{"compound": "hexagonal CoAg", "space_group": "P-6m2", "method": "DFT-PBE", "D_calc [g/cm3]": 9.486, "nearest-neighbor distance averaged over all atoms [Å]": 2.709, "lattice constant a [Å]": 2.709, "unit-cell edge length c [Å]": 4.594, "average nearest-neighbor distance at the 12-coordinate Ag site [Å]": 2.744}
{"compound": "trigonal Mn2NiO3", "space_group": "P-3m1", "system": "uniaxial strain ε = -0.8% along [0001]", "method": "DFT-PBEsol", "remark": "doubtful", "volume per atom [A^3/atom]": 9.6}
{"compound": "rock salt titanium nitride", "method": "DFT-PBE", "remark": "without LO-TO splitting", "maximum zone-center phonon frequency (no LO-TO splitting) [cm⁻¹]": 507}
{"compound": "orthorhombic PbGeS2", "space_group": "Pmc21", "system": "uniaxial strain ε = -0.5% along [100]", "method": "rev-vdW-DF2", "hole effective mass (harmonic mean over directions) [m_0]": 0.707, "strain energy per atom [meV/atom]": 0.100, "longitudinal stress in uniaxial tension (+) or compression (−) [GPa]": -0.250}